Simulation summary

1. SnPdCu4 in C2, No. 5: HSE06 ΔH_f -0.2 eV atom⁻¹
2. GaTiBr6 in R-3, No. 148: HSE06 ΔH_f -1.0 eV atom⁻¹
3. CuPt12Fe3 in P4/mmm, No. 123: HSE06 (remark: not the ground state) ΔH_f -0.4 eV atom⁻¹
4. Mo4InAlC2 in P-6m2: MS2 (remark: doubtful: it includes the strain energy of another functional's geometry) ΔH_f -0.1 eV atom⁻¹
5. TiMgN2 in I41/amd, No. 141: PET-MAD-S 1.6 (machine-learned potential) ΔH_f -1.6 eV atom⁻¹
6. Ni2TaIn in P4/mmm, No. 123: r2SCAN+rVV10 ΔH_f -0.2 eV atom⁻¹
7. Bi2SnHg in Fm-3m, No. 225: PBEsol ΔH_f 0.1 eV atom⁻¹
8. ZrGe5As8 in I-4, No. 82: OFR2 (remark: doubtful: it includes the strain energy of another functional's geometry) ΔH_f 0.0 eV atom⁻¹
9. MnLa3Mg in Pm-3m, No. 221: r2SCAN ΔH_f 0.2 eV atom⁻¹
10. La4SbSe2S in Fmmm, No. 69: vdW-DF-cx (remark: doubtful: it includes the strain energy of another functional's geometry) ΔH_f -1.9 eV atom⁻¹
11. V5Te2 in I4/mmm, No. 139: rev-vdW-DF2 ΔH_f -0.1 eV atom⁻¹
12. PbCo2Mn4Si in P-4m2, No. 115: LDA (remark: doubtful: it includes the strain energy of another functional's geometry) ΔH_f 0.1 eV atom⁻¹